{"formula": "AlIr6Zn5", "sg": "Immm, No. 71", "xc": "r2SCAN+SOC", "volume [Å³ per atom]": 13.5}
{"formula": "O6PbPdSe2", "sg": "C2/c, No. 15", "case": "lattice fixed to that of BaPdSe2O6", "xc": "r2SCAN meta-GGA", "calculated band gap [eV]": 1.63}
{"formula": "CoGa6La", "sg": "P4/mmm, No. 123", "xc": "r2SCAN meta-GGA", "elastic constant C33 [GPa]": 154.0, "elastic constant C44 [GPa]": 42.22, "Poisson's ratio (Hill average)": 0.284, "longitudinal speed of sound in a polycrystal [km/s]": 4.644, "transverse speed of sound in a polycrystal [km/s]": 2.549, "elastic Debye temperature [K]": 323.4}
{"formula": "Y3Ni4As4", "sg": "Immm", "xc": "r2SCAN meta-GGA", "formation energy [eV per atom]": -1.04}
{"formula": "F6HfMn", "sg": "R-3, No. 148", "xc": "MACE-MPA-0 (machine-learned potential)", "remark": "doubtful", "bulk modulus [GPa]": 86}
{"formula": "Bi2LaY", "sg": "P4/mmm, No. 123", "xc": "DFT-LDA", "volume [Å³ per atom]": 32.0}
{"formula": "Ni4Si", "sg": "P4/nmm, No. 129", "xc": "GAM", "remark": "doubtful: it includes the strain energy of another functional's geometry", "formation energy [eV per atom]": -0.22}
{"formula": "MgPbSSe", "sg": "P-6m2", "case": "+1.6% biaxial strain in the (0001) plane, other dimensions held", "xc": "HSE06@PBE", "calculated band gap [eV]": 1.28}